Calculated properties

Crystal & Symmetry & Case & Method & Remark & Result \\
\hline
zinc-blende SiGe & F-43m & Sn on Ge's site next to a vacancy of Si, an ordered alloy, in its lowest form at each charge & r²SCAN & the spin is unsure; not checked against measurements & minimum principal component of the elastic dipole tensor for q = 0 (positive = expansive) -16.0 eV; P_2 (q = 0), elastic dipole tensor eigenvalue with P_1 ≤ P_2 ≤ P_3 (positive for expansion) -0.1 eV; largest principal value of the elastic dipole tensor in charge state 0 (positive for lattice expansion) -0.1 eV \\
an O vacancy in amorphous In2O3 & - & 180-atom sample no. 5 & HISS + transition-state theory with r2SCAN prefactors & a learned potential made the glass; not checked against measurements & activation energy for defect diffusion (charge +2, 100–400 °C) 1.15 eV; log10 of the diffusion pre-exponential factor D_0 in cm²/s, charge state +2, 100 to 400 °C -1.5 \\
AlSb(110) clean surface & - & reaction GaCl3(g) → GaCl2* + Cl* (dissociative adsorption; GaCl2 goes to the Sb atom and Cl to the Al atom) at two bonded surface atoms (bare Al and bare Sb), 1.61 nm² supercell & rev-vdW-DF2//r2SCAN+rVV10 & not checked against measurements; other bonds change too & energy of reaction, from isolated reactants to product -2.06 eV \\
SiO2(101) surface in the α-cristobalite phase with a silanol number of 4.9 OH/nm² (single silanols) & - & etch step (*NH)2(*O)SiF + HF(g) + NH3(g) → (*NH)2SiF2 + *OH + NH3(g) (HF breaking the Si-O back bond, with NH3 as the proton's relay; NH in place of two of the site's O neighbours), cell area 1.63 nm² & HSE06-D3(BJ)//r2SCAN+rVV10 with a CCSD(T) cluster correction & not checked against measurements & energy of reaction for infinitely separated reactants and products 0.12 eV \\
amorphous InGaO_x (In/Ga = 2/1) & - & 12 non-hydroxyl O atoms (those within 4 Å of the defect) at interstitial H (charge -1; as a hydroxyl; nearest metals In at 2.8 Å, In at 2.8 Å, In at 3.0 Å, In at 3.0 Å and In at 3.2 Å) & r²SCAN & not checked against measurements; a learned potential made the glass; metals trap two of the electrons, and in HSE06 such forms are almost never as stable as charge +1; includes a lasting rearrangement of the glass; without the cell's charged background, about 0.2 eV higher per unit of positive charge & average defect-induced change in the initial-state O 1s binding energy of the same atoms -0.11 eV \\
O_i point defect near the interface of a-HfO2 on a-In2O3 & - & 1.1 Å into the amorphous In2O3 from interface 2, bonded to 2 In + 1 O at charge +2, bonded to 1 Hf + 3 In at charge -2 & HSE & one site in one model; its depth differs with its charge; this method missed its lab check & Fermi contact coupling of 17O at the atom carrying the most spin, charge state +1 -54.0 MHz \\
second transition state in the aqueous cleavage of the Si-Si bond of SiH3-SiH3 (a cluster model of silicon) by OH⁻ & - & 6 further explicit waters, etchant at 1 mol/L, associative path; at this point: Si-Si breaks & B3LYP-D4/C-PCM & - & Si–Si distance to the leaving group 2.980 Å; imag. freq. (abs. value) 57 cm⁻¹ \\
h-BN & - & complex formed by Al at the B position and B on the N site, measured cell parameters, net charge +3, electron spin 1/2, defect symmetry close to Cs & r2SCAN on HSE06 geometries & - & total spin population on the Al atoms 0.11 electrons; total spin population on the B atoms 0.68 electrons; total spin population on the N atoms 0.21 electrons \\
elementary step MoO2F2* → MoOF2* + O* on Al-covered Mo(110) with 14.3 preadsorbed Al atoms per nm² & - & supercell area of 1.12 nm² & optB88-vdW//rev-vdW-DF2 & the same calculation in rev-vdW-DF2 missed its lab check on clean surfaces' barriers; the clean surface was searched harder than the layer & ΔE_a,app (covered − clean), with gas-phase reference states 0.81 eV \\
fluorinated monoclinic HfO2(-111), with 18.3 F per nm² & - & Si atom (bonded to 3 H and Si; 1.5 Å above the adsorbate-free surface's top heavy atom) of intact adsorbed Si2H6, coverage 0.76 per nm² & r2SCAN ΔSCF on r2SCAN+rVV10 geometries & not checked against measurements; the surface is metastable, as it has a lower form & ΔBE(Si 2p3/2) vs. Si bonded to 3 H and Si in Si2H6(g) 0.05 eV; initial-state Si 2p3/2 binding energy shift with respect to Si bound to 3 H and another Si in gaseous Si2H6 1.20 eV; final-state contribution to the Si 2p3/2 core-level shift relative to Si bonded to 3 H and Si in gas-phase Si2H6 -1.15 eV \\
Co(iPr-dad)2 adsorbed on Co/Si-terminated CoSi(100) precovered with 5.1 Cl per nm² & - & 1.56 nm² cell, iPr-dad: 1,4-diisopropyl-1,4-diazabutadiene & r2SCAN+rVV10//rev-vdW-DF2 & the same calculation in rev-vdW-DF2 missed its lab check on clean surfaces; the energy of spin polarization is rev-vdW-DF2's; the slab's lower magnetic state isn't used; it binds differently on the clean surface & adsorption energy penalty vs. the clean surface (positive = weaker binding) 0.42 eV \\
H2 adsorbed on Ir(211) precovered with 2.2 (MeCp) per nm² & - & 1.82 nm² cell & optB88-vdW//rev-vdW-DF2 & the same calculation in rev-vdW-DF2 missed its lab check on clean surfaces; it may split as it lands & ΔE_ads (negative for stable adsorption) -0.15 eV \\